DFT results

| compound | case | theory | remark | largest free energy barrier at 25 °C measured from the reactants or any preceding minimum [kJ mol⁻¹] |
|---|---|---|---|---|
| the aqueous oxidation of the Ga-As bond of Ga(OH)2(H2O)-AsH2 (a cluster model of GaAs) by H2O2 | no further explicit waters, etchant at 1 mol/L, an alternative to the lowest path found, multistep oxidation | ωB97M-V/C-PCM//B3LYP-D4 | this method missed its lab check; probably too high, as this functional overestimates saddles with a long O-O bond; the metal has fewer neighbors than in many solids, so may react far more easily than its film; the metal may hold too few waters; ωB97M-V's barriers on metals are below measured ones | 132.3 |